Calculated properties

According to ωB97M-V//ωB97X-D3(BJ), gaseous Ge(OEt) (name: ethoxogermanium) (remark: not checked against measurements) has a vertical ionization energy of 6.75 eV, an adiabatic ionization potential of 6.31 eV, a VEA of 0.44 eV, an AEA of 0.61 eV and a VDE of the anion of 0.74 eV.
At the CCSD(T)//ωB97X-D3(BJ) level, gaseous SeOCl (name: chlorooxoselenium) (remark: not checked against measurements) shows a vertical ionization energy of 9.47 eV, an adiabatic ionization potential of 9.41 eV and a VEA of 1.82 eV.
According to B2GP-PLYP-D3(BJ)//ωB97X-D3(BJ), gaseous WSCl4 (name: tetrachlorosulfidotungsten) (remark: not checked against measurements) has a vertical ionization energy of 10.87 eV, an adiabatic ionization potential of 10.06 eV, a VEA of 3.02 eV, an AEA of 3.24 eV and a VDE of the anion of 3.36 eV.
According to PBE0-D3(BJ)//ωB97X-D3(BJ), gaseous WEtCl5 (name: pentachloro(ethyl)tungsten) (remark: not checked against measurements) has a vertical ionization energy of 9.66 eV, an adiabatic ionisation energy to the rearranged cation of 7.24 eV, a VEA of 3.37 eV, an AEA of 3.65 eV and a VDE of the anion of 3.87 eV.